DFT results

Cd3GeAs2S2 [I-4m2] by r2SCAN => E_form -0.47 eV per atom
Rh2Ge3Te3 [Cc] by r²SCAN+rVV10 => E_form -0.31 eV per atom
VO [C2/m, #12] by r²SCAN+U => E_form -2.00 eV per atom [experimental value: VO (face-centred cubic, Fm-3m): formation enthalpy -2.238 eV/atom (298 K)]
CsCa8Ga9Ta2WSi6O42 [C2, #5] by r²SCANh => E_form -2.83 eV per atom
AcAg2Cd8Tl [I41/amd, #141] by r2SCAN => E_form -0.19 eV per atom
Na8Sn4O11 [P1, #1] by r2SCAN => E_form -1.80 eV per atom
NiRuAl2 [Fm-3m, #225] by r2SCAN => E_form -0.73 eV per atom
CaFe2AsN [Cmcm, #63] by r2SCAN => E_form -0.68 eV per atom